DFT results

With HSE06, we obtain for InAlSe2 (space group I4/mcm) a density of states within about 0.4 eV of the Fermi level of 0.094 states/eV per atom, a shear modulus (Hill average) of 23.07 GPa, a Young's modulus (Hill average) of 55.51 GPa, an elastic constant C11 of 58.20 GPa, an elastic constant C12 of 20.10 GPa and an elastic constant C13 of 9.06 GPa.
Calculations on Rb<sub>3</sub>WO<sub>3</sub>F<sub>3</sub> (space group R3) with r2SCAN yield a static permittivity of 7.1.